{"compound": "Ga3Ge", "space_group": "P4/mmm", "method": "DFT-r2SCAN", "interband ε2 (3 eV)": 6.3, "interband ε2 (5 eV)": 1.3}
{"compound": "Y2CuSe", "space_group": "Cmcm", "method": "DFT-r2SCAN", "interband ε2 (0.5 eV)": 59, "interband ε2 (0.75 eV)": 36, "interband ε2 (1 eV)": 31, "interband ε2 (1.25 eV)": 26, "interband ε2 (1.5 eV)": 13, "interband ε2 (2 eV)": 6.7}